α-cristobalite SiO2(101) with 4.9 single silanols per nm², reaction O-TaCl4* + AlMe3 → O-TaMeCl3* + AlMe2Cl (ligand swap with a co-reactant; following O-H* + TaCl5 → O-TaCl4* + HCl; the grafted Ta is bonded to one O and one OH of the surface), 1.63 nm² cell; r²SCAN+rVV10 (remark: not checked against measurements); surface reaction barrier from the adsorbed reactant, E_act 0.26 eV; transition state energy with respect to the isolated reactants -0.76 eV; activation energy of the reverse reaction starting from the adsorbed products 0.77 eV; max(Ej − Ei) over all states i and later states j of the reaction path, including the desorbed state 1.41 eV
silicon (100)-(2×1) surface in which every dimer carries one OH group and one hydrogen atom (OH always on the same side of the row), reaction OH* + aniline → NHPh* + H2O, supercell area of 1.18 nm²; r²SCAN+rVV10 (remark: this method missed its lab check on barriers); ETS − EIS, with the adsorbed state as initial state (IS) 1.56 eV; TS energy relative to separated reactants 0.79 eV